First-principles data

Compound  Space group  System  Method  Isotropic ¹³C hyperfine coupling a [MHz]  Axial ¹³C hyperfine coupling b (A∥ = a + 2b) [MHz]  Net spin on the atom (in its Voronoi cell) [electrons]
C  Fd-3m  Hf on a lattice site, charge -1, spin 1/2, about D2d symmetry, nucleus: C with 4 C at 1.51 to 1.54 Å, 5.07 Å from the atom with the most spin, mean of 8 alike  PBEsol on HSE06 geometries  8.33  -0.06  0.003
3C-SiC  F-43m  Mg substituting for Si, 3C polytype, charge 0, spin 1, about C3v symmetry, nucleus: C with 4 Si at 1.88 to 1.89 Å, 2.92 Å from the atom with the most spin, mean of 6 alike  DD-PBE0 on HSE06 geometries  4.68  2.74  0.049